DFT results

formula	symmetry	method	result
Ca2La2TaNbV2O12	Pc	r2SCAN+U	density 6.16 g/cm³; energy above competing phases -10 meV/atom
Ti3SnO8	Immm	HSE06	calculated band gap 3.4 eV